DFT results

With r2SCAN meta-GGA, we obtain for the (010) surface plane of Li$_{11}$Nb$_{3}$O$_{17}$W (space group Cm) a surface energy of 0.77 J/m2.
Calculations on the (001) surface plane of As$_{5}$B$_{4}$Ga (space group I$\bar{4}$m2) with r2SCAN+rVV10 (remark: may be polar) yield a surface energy of 1.33 J/m2.
With r2SCAN+rVV10, we obtain for the (111) surface plane of GdHg$_{11}$PS$_{7}$Se$_{4}$ (space group Pc) (remark: perhaps lowered by a distortion) a surface energy of 0.39 J/m2.
With r2SCAN+rVV10, we obtain for the (11$\bar{2}$8) surface plane of MoSeTe (space group P6$_{3}$mc) a surface energy of 0.87 J/m2.
Calculations on the (201) surface plane of FeGe$_{2}$OsW$_{2}$ (space group P$\bar{4}$m2) (without spin polarization) with r2SCAN meta-GGA yield a surface energy of 2.73 J/m2.
Calculations on the (001) surface plane of SbSe$_{4}$Te (space group P2/m) with r2SCAN+D4 yield a surface energy of 0.15 J/m2.
With r2SCAN meta-GGA, we obtain for the (20$\bar{2}$1) surface plane of CoFeP (space group P$\bar{6}$2m) a surface energy of 1.84 J/m2.
With r2SCAN meta-GGA, we obtain for the (01-12) surface of corundum-type V2O3 (space group R-3c) a surface energy of 1.38 J/m2.